Calculations on BaLi$_2$GeS$_4$ (#121) with PBE0 yield a net spin moment of 0.0 μB per atom.
With r2SCAN+rVV10, we obtain for Ti$_4$Sr$_3$Cs$_2$O$_{11}$F$_2$ (#139) a net spin moment of 0.0 μB per atom.
With r2SCAN, we obtain for Hg$_3$Hf$_3$Sc$_5$B$_{12}$N (#156) a net spin moment of 0.0 μB per atom.
Calculations on InAu$_2$Sc (#63) with r2SCAN yield a net spin moment of 0.0 μB per atom.
With HSE06, we obtain for niobium titanium phosphate (#161) a net spin moment of 0.0 μB per atom.
With r2SCAN+rVV10, we obtain for MgBa$_2$O$_3$ (#71) a net spin moment of 0.0 μB per atom.
Calculations on ZnMgSiO$_4$ (#148) with r2SCAN yield a net spin moment of 0.0 μB per atom.
Calculations on Ti12O23(O2) (Cm) with r2SCAN yield a net spin moment of 0.0 μB per atom.
With r2SCAN, we obtain for ThZr5C5N (P21/m) a net spin moment of 0.0 μB per atom.
Calculations on Cu$_2$SiO$_3$ (#176) with r2SCAN yield a net spin moment of 0.0 μB per atom.
With r2SCAN, we obtain for Nd2MgNi2 (P4/mbm) (remark: 4f moments left out) a net spin moment of 0.0 μB per atom.
Calculations on GaCrB$_2$O$_6$ (#148) with r2SCAN (remark: the magnetic order is undecided) yield a net spin moment of 0.3 μB per atom.
With r2SCAN, we obtain for Zn$_{16}$PdY$_2$ (#160) a net spin moment of 0.0 μB per atom.
With r2SCAN, we obtain for PdSr$_3$O$_4$ (#47) a net spin moment of 0.0 μB per atom.
With r2SCAN, we obtain for Al$_7$Os$_5$Sc (#107) a net spin moment of 0.0 μB per atom.
With r2SCAN+rVV10, we obtain for CdMgBa$_3$Sb$_2$Te$_2$ (#160) a net spin moment of 0.0 μB per atom.